Computed values

HSE06 with spin-orbit coupling gives CdTe (space group P-3m1) a difference between the direct and fundamental band gaps (HSE06+SOC) of 0.05 eV and a SOC-induced band gap narrowing (HSE06) of 0.26 eV. r2SCAN gives Li3MnAl2NbO7 (space group Pc) a total magnetic moment per atom of 0.0 μ_B/atom. r2SCAN gives V$_{12}$GaO$_{30}$ (space group Pmm2) an average volume per atom of 13 Å³ per atom. r²SCAN+U gives VIrO$_3$ (space group R3c) an average volume per atom of 11 Å³ per atom. r²SCAN+U predicts that Ti2VO6 (space group Ima2) has a shear modulus of 62 GPa and a modulus of elasticity of 166 GPa. PBEsol predicts that Cr5Sn (space group P-3m1) has a bulk modulus B of 182 GPa. rev-vdW-DF2 gives Ti$_2$MnSe$_6$ (space group P-31m) an average volume per atom of 21 Å³ per atom. r2SCAN predicts that the PaLaBa$_2$O$_6$(210) surface (space group Fm-3m) has an ionization potential of 3.8 eV.